formula, system, functional, remark, net Rh atom uptake per ALD cycle at 400 °C [atoms/nm²]
"AB-type thermal ALD of Rh on Rh(111) (A = [RhCl(CO)₂]2, B = O₂)", "doses: 10 Pa for 2 s then 100 Pa for 10 s, with 5 s purges", a mean-field microkinetic model on rev-vdW-DF2 (worse than guessing on published processes), "this model missed its lab check; the model has no sink for the precursor's carbon, so any that stays limits growth; by-products leave only because the model's crowding weakens their binding; unlimited, CVD-like growth from an endless supply of gas", 230